Simulation summary

- orthorhombic SnVF5 (Immm, #71): r2SCAN+U energy of formation -2.79 eV/atom
- SrScCu2 (P4/mmm): r2SCAN absorption of a small sphere in water (400 to 700 nm) 26 μm²/μm³, absorption of a small sphere in water (700 to 1350 nm) 10 μm²/μm³
- orthorhombic CaAgSb (Pnma, #62): r2SCAN elastic constant (C44) 37.3 GPa, elastic constant (C55) 23.0 GPa, elastic constant (C66) 24.1 GPa
- triclinic C12H8O3 (P-1, #2): r2SCAN+rVV10 electrons per atom (filled shells, C 2p) 2.6, band centre from the valence band top (filled shells, C 2p) -5.29 eV, electrons per atom (filled shells, H 1s) 0.7, band centre from the valence band top (filled shells, H 1s) -5.88 eV, electrons per atom (filled shells, O 2p) 4.2, band centre from the valence band top (filled shells, O 2p) -4.98 eV
- tetragonal LaY4Ag5 (P4/mmm, #123): r2SCAN unscreened plasma energy of free electrons 4.55 eV, least unscreened plasma energy over polarisations 3.63 eV, lowest plasmon 11.30 eV, plasmonic quality −ε1/ε2 at 633 nm 0.58, sunlight absorbed by an opaque piece 39 %, daylight through a 10 nm film 50 %
- La2Bi4O9 (C2): r2SCAN+SOC valence spin splitting 6 meV, valence spin splitting coefficient α 0.07 eV Å, conduction spin splitting 5 meV
- rhombohedral Y2InSe (R-3m, #166): r2SCAN+rVV10 volume 26.3 Å³/atom
- monoclinic Na3ScSb2Te6 (C2/m, #12): r2SCAN+rVV10 electron density of states mass 2.6 m_e, effective density of conduction states at 300 K 1.1e+20 per cm³, distance to the next conduction band 0.12 eV, hole mass 0.32 m_e, hole density of states mass 0.65 m_e, effective density of valence states at 300 K 1.3e+19 per cm³
- monoclinic Sr3Mg2Sb4 (C2/m, #12): r2SCAN+rVV10 electrons per atom (filled shells, Sb 5s) 1.8, band centre from the Fermi level (filled shells, Sb 5s) -8.90 eV, electrons per atom (filled shells, Sb 5p) 4.7, band centre from the Fermi level (filled shells, Sb 5p) -1.99 eV
- monoclinic K2VW3O12 (C2/m, #12): r2SCAN+U nearest neighbours (W–O) 1.87 Å, nearest neighbours (V–O) 1.90 Å, nearest neighbours (K–O) 2.96 Å
- orthorhombic CsZnUS3 (Cmcm, #63): r2SCAN+rVV10 band centre from the valence band top (filled shells, U 5f) -0.60 eV, electrons per atom (filled shells, S 3p) 4.8, band centre from the valence band top (filled shells, S 3p) -4.34 eV
- hexagonal Tb2Co2I (P63/mmc, #194): r2SCAN sizes of spin moments without 4f moments (with spin-orbit coupling, Co) 1.67 μB, net spin moment without 4f moments (with spin-orbit coupling) 2.82 μB per formula unit
- orthorhombic V6MoFe (Cmmm, #65): r2SCAN width of hyperbolic range 0.00 eV, mean interband ε2 from 800 to 2500 nm 52
- tetragonal SrY2Sn2 (P4/mbm, #127): r2SCAN states at Fermi level with spin-orbit coupling 0.55 per eV per atom
- tetragonal BaScP (P4/nmm, #129): r2SCAN+rVV10 wavelength (dip in reflectance) 690 nm, reflectance (dip in reflectance) 21 %
- cubic Ru2NbAl (Fm-3m, #225): HSE06+SOC mean electron mass 0.19 m_e